Cd1 Cu2 S2 Si1 Te2 [Fmm2]
functional: r2SCAN
E_form: -0.4 eV per atom